With transition-state theory on rev-vdW-DF2//r2SCAN+rVV10, we obtain for the reaction Hf(NMe2)4 → C8H23HfN4* + H* (by C-H scission; Hf(NMe2)4 = tetrakis(dimethylamido)hafnium) at a full inhibitor layer of hexanethiol (bound by HexSH → C6H13S* + ½ H2; 6.1 per nm²) on bare W(110) (1.48 nm² cell, gas at 10 Pa) (remark: not checked against measurements; from a constrained structure, not a true saddle; the inhibitors move aside, over an unknown barrier; with estimated vibrations) a log10 of the rate constant from the adsorbed state in s⁻¹ at 250 °C of -97.4. With ωB97M-V//r2SCAN+rVV10, we obtain for MoO2Cl2 adsorbed on a full inhibitor layer of butanoic acid (bound by nPrCOOH + OH* → C4H7O2* + H2O; 4.5 per nm²), less one molecule per cell, on amorphous Al2O3 with 7.2 OH per nm² (1.11 nm² cell) (remark: not checked against measurements; one patch of a glass that a learned potential made; the reference layer relaxed to a lower form; the slab has a lower form) a non-dissociative adsorption energy (negative if bound) of -1.21 eV. With transition-state theory on rev-vdW-DF2//r2SCAN+rVV10, we obtain for the reaction Hf(NMe2)4 → Hf(NMe2)3* + NMe2* (Hf(NMe2)4 = tetrakis(dimethylamido)hafnium) at a full inhibitor layer of aniline (bound by aniline → C6H6N* + ½ H2; 3.3 per nm²) on bare Ru(101̄0) surface (0.92 nm² slab cell, gas phase at 10 Pa) (remark: not checked against measurements; crowded by its periodic images; its electronic state is in doubt; r2SCAN+rVV10's magnetism here may be an artefact; the inhibitors move aside, over an unknown barrier; with estimated vibrations) a log10 of the rate constant from the adsorbed state in s⁻¹ at 250 °C of -19.1. Calculations on MoO2Cl2 adsorbed on a full inhibitor layer of 1,3-diisopropylimidazol-2-ylidene (bound by IiPr → C9H15N2* + ½ H2; 1.7 per nm²) on clean TiN(100) (A = 1.78 nm² per cell) with r2SCAN+rVV10 (remark: its electronic state is in doubt) yield a shortest distance from the molecule's Mo to the surface's N of 2.15 Å, a shortest distance from the molecule's O to the surface's Ti of 1.89 Å, a height of the precursor's Mo relative to the undisturbed layer's topmost non-H atom of -2.5 Å and a net charge of the adsorbed molecule by Bader charge analysis of -1.51 e. With rev-vdW-DF2//r2SCAN+rVV10, we obtain for (1,3-cyclohexadiene)(methylcyclopentadienyl)iridium adsorbed on amorphous SiO₂ with 4.1 OH/nm² (A = 1.45 nm² per cell) (remark: not checked against measurements; one patch of a glass that a learned potential made; the slab has a lower form) a non-dissociative adsorption energy (negative if bound) of -1.01 eV. With transition-state theory on rev-vdW-DF2//r2SCAN+rVV10, we obtain for the reaction HfCl4 → HfCl3* + Cl* at a full inhibitor layer of butanethiol (bound by BuSH → C4H9S* + ½ H2; 5.7 per nm²), less one molecule per cell, on bare Ir(111) surface (1.59 nm² slab cell, gas phase at 10 Pa) (remark: not checked against measurements; the product can fall back, so it assumes a further step that takes 1 s; with estimated vibrations) a lg(r_net / s⁻¹) per site, competing pathways excluded, T = 150 °C of -10.7, a lg(r_net / s⁻¹) per site, competing pathways excluded, T = 250 °C of -11.1 and a lg(r_net / s⁻¹) per site, competing pathways excluded, T = 350 °C of -11.3. With transition-state theory on optB88-vdW//r2SCAN+rVV10, we obtain for (cyclopentadienyl)tris(dimethylamido)hafnium adsorbed on a full inhibitor layer of octylphosphonic acid (bound by OctPO3H2 + OH* → PC8H17O3* + H* + H2O; 5.0 per nm²), less one molecule per cell, on amorphous HfO₂ with 6.7 OH/nm² (A = 1.19 nm² per cell) (remark: not checked against measurements; one patch of a glass that a learned potential made; the reference layer relaxed to a lower form; with estimated vibrations) an Arrhenius activation energy for molecular desorption (250 °C) of 0.99 eV, a decadic logarithm of the molecular desorption rate constant in s⁻¹ at 150 °C of 7.3, a decadic logarithm of the molecular desorption rate constant in s⁻¹ at 250 °C of 9.6 and a decadic logarithm of the molecular desorption rate constant in s⁻¹ at 350 °C of 11.1. Calculations on the reaction HfCp2Me2 → Hf(C5H5)2Me* + Me* (HfCp2Me2 = bis(cyclopentadienyl)dimethylhafnium) on wurtzite CoO(0001) with 5.7 bridging OH per nm² (a model of native cobalt oxide) (1.40 nm² slab cell, gas phase at 10 Pa) with transition-state theory on rev-vdW-DF2//r2SCAN+rVV10 (remark: this method missed its lab check on sticking probabilities; a lower path may exist; the product can fall back, so it assumes a further step that takes 1 s; this method nearly closes the oxide's gap) yield a lg(r_net / s⁻¹) per site, competing pathways excluded, T = 150 °C of 0.4, a lg(r_net / s⁻¹) per site, competing pathways excluded, T = 250 °C of -1.0, a lg(r_net / s⁻¹) per site, competing pathways excluded, T = 350 °C of -3.1 and a lg(r_net / s⁻¹) per site, competing pathways excluded, T = 450 °C of -4.7. Calculations on the reaction InCp → In* + C5H5* (InCp = (cyclopentadienyl)indium) at a full inhibitor layer of (dimethylamino)trimethylsilane (bound by SiMe3(NMe2) → SiC5H14N* + ½ H2; 2.0 per nm²) on bare Mo(110) surface (1.54 nm² slab cell, gas phase at 10 Pa) with transition-state theory on rev-vdW-DF2//r2SCAN+rVV10 (remark: not checked against measurements; a higher saddle may lie on the way; from a constrained structure, not a true saddle; the inhibitors move aside, over an unknown barrier; the top may be a constrained point on the way into the layer; with estimated vibrations) yield a log10 of the rate constant from the adsorbed state in s⁻¹ at 250 °C of 5.9. With r2SCAN+rVV10, we obtain for tris(acetylacetonato)ruthenium adsorbed on non-crystalline RuO₂ skin on Ru(0001) carrying 3.8 OH groups per nm² (native oxide of ruthenium, modelled) (A = 1.57 nm² per cell) (remark: not checked against measurements; one patch of a glass that a learned potential made) a non-dissociative adsorption energy (negative if bound) of -1.86 eV. With transition-state theory on optB88-vdW//r2SCAN+rVV10, we obtain for the reaction Ru(tmm)(CO)3 → RuC7H6O3* (in which the surface's O-H bond parts; Ru(tmm)(CO)3 = tricarbonyl(trimethylenemethane)ruthenium) at a full inhibitor layer of aniline (bound by aniline + OH* → C6H6N* + H2O; 3.3 per nm²), less one molecule per cell, on hydroxylated (0001) surface of hexagonal La₂O₃ with 10.0 OH groups per nm² (1.20 nm² slab cell, gas phase at 10 Pa) (remark: not checked against measurements; other bonds change too; the product can fall back, so it assumes a further step that takes 1 s; the slab has a lower form; the surface has many forms, and lower ones may exist; with estimated vibrations) a lg(r_net / s⁻¹) per site, competing pathways excluded, T = 150 °C of -6.4, a lg(r_net / s⁻¹) per site, competing pathways excluded, T = 250 °C of -8.0 and a lg(r_net / s⁻¹) per site, competing pathways excluded, T = 350 °C of -9.2. With optB88-vdW//r2SCAN+rVV10, we obtain for the reaction Ru(tmm)(CO)3 → Ru(tmm)(CO)2* + CO (Ru(tmm)(CO)3 = tricarbonyl(trimethylenemethane)ruthenium) at a full inhibitor layer of (dimethylamino)trimethylsilane (bound by SiMe3(NMe2) + H* → SiC3H9* + C2H7N; 2.8 per nm²), less one molecule per cell, on (0001)-oriented wurtzite ZnO with a hydroxyl-terminated surface carrying 5.6 bridged OH groups/nm² (A = 1.44 nm² per cell) (remark: not checked against measurements; from a constrained structure, not a true saddle; the polar slab has an unscreened field) an energy of the transition state with respect to the separated reactants of 0.74 eV, an energy barrier with respect to the adsorbed state of 1.73 eV and a TS energy on the inhibited surface relative to that on the uninhibited surface, each at its best site of 0.26 eV. Calculations on H2 adsorbed on Si(100)-(2×1), with one H on each dimer atom, carrying the product of Ru(chd)(CO)3 → Ru(chd)(CO)2* + CO (A = 1.18 nm² per cell) with transition-state theory on optB88-vdW//r2SCAN+rVV10 (remark: not checked against measurements) yield a decadic logarithm of the molecular desorption rate constant in s⁻¹ at 150 °C of 12.4, a decadic logarithm of the molecular desorption rate constant in s⁻¹ at 250 °C of 12.4, a decadic logarithm of the molecular desorption rate constant in s⁻¹ at 350 °C of 12.4 and a decadic logarithm of the molecular desorption rate constant in s⁻¹ at 450 °C of 12.4. With optB88-vdW//r2SCAN+rVV10, we obtain for the reaction Ge-H* + MoOCl4 → Ge-(MoOCl4·H)* on Ge(100)-(2×1), with one H on each dimer atom (1.28 nm² cell) (remark: not checked against measurements) a reaction energy with the products still adsorbed, referenced to the separated reactants of -0.28 eV. With transition-state theory on rev-vdW-DF2//r2SCAN+rVV10, we obtain for the reaction Mo(PhEt)2 → MoC8H10* + C8H10* (Mo(PhEt)2 = bis(ethylbenzene)molybdenum) on bare Cu(111) surface (1.48 nm² slab cell, gas phase at 10 Pa) (remark: this method missed its lab check on sticking probabilities; a structure isn't fully relaxed; the path was followed in a higher electronic state; the saddle may be that of another motion; with estimated vibrations) a log10(k_−1/s⁻¹) for the reverse step at 250 °C of -0.7. Calculations on the reaction Ru(acac)3 → C15H20O6Ru* + H* (by C-H scission, on the surface's metal atoms; Ru(acac)3 = tris(acetylacetonato)ruthenium) on bare cubic TaN(100), distorted (1.54 nm² cell) with optB88-vdW//r2SCAN+rVV10 (remark: not checked against measurements; a structure isn't fully relaxed; its electronic state is in doubt; the ideal slab's distortion is peculiar to this cell) yield a reaction energy with the products still adsorbed, referenced to the separated reactants of -6.09 eV. With r2SCAN+rVV10, we obtain for Mo(CO)6 adsorbed on bare Si-Co-Si-terminated CoSi₂(111) surface (A = 1.10 nm² per cell) (remark: a lower, reacted state exists; includes a rearrangement of the surface; the adsorbed molecule has a nearly broken bond) a shortest distance from the molecule's C to the surface's Co of 1.80 Å, a shortest distance from the molecule's O to the surface's Si of 1.74 Å, a shortest distance from the molecule's C to the surface's Si of 1.97 Å, a maximum relative elongation of the molecule's Mo–C bonds on adsorption of 24 % and a net charge of the adsorbed molecule by Bader charge analysis of -2.51 e. Calculations on the reaction C4H7O* → C3H7* + CO* at a full inhibitor layer of butanal (bound by butanal → C4H7O* + ½ H2; 6.1 per nm²) on bare Co(0001) (1.47 nm² cell) with optB88-vdW//r2SCAN+rVV10 (remark: r2SCAN+rVV10 missed its lab check on layers' densities and losses) yield an activation energy barrier of 1.17 eV. With transition-state theory on ωB97M-V//r2SCAN+rVV10, we obtain for the reaction Mo(cht)(CO)2* + H2 → MoH(CO)2(cht·H)* (and then MoC9H10O2 leaves to the gas) on AlN(0001), with NH2 on three in four of the top Al atoms and NH3 on the rest, carrying the product of Mo(cht)(CO)3 → Mo(cht)(CO)2* + CO (1.00 nm² slab cell, gas phase at 10 Pa) (remark: not checked against measurements; the polar slab has an unscreened field) a log10 of the rate constant from the adsorbed state in s⁻¹ at 250 °C of -6.4. With transition-state theory on HSE06-D3(BJ)//r2SCAN+rVV10, we obtain for the reaction O-H* + Ru(PhEt)(Et-chd) → O-Ru(Et-chd)(PhEt·H)* (Ru(PhEt)(Et-chd) = (1-ethyl-1,4-cyclohexadiene)(ethylbenzene)ruthenium) on a-MoO₃ surface (4.1 OH nm⁻²) representing the native oxide of molybdenum (1.46 nm² slab cell, gas phase at 10 Pa) (remark: r2SCAN+rVV10 missed its lab check on sticking probabilities; a higher saddle may lie on the way; a lower path may exist; one patch of a glass that a learned potential made; with estimated vibrations) a log10 of the rate constant from the adsorbed state in s⁻¹ at 250 °C of -0.9.